Simulation summary

1. Ca3TiCAs2 (P-6m2, no. 187), 4 GPa: DFT-PBE (remark: not the ground state) theoretical band gap 0.00 eV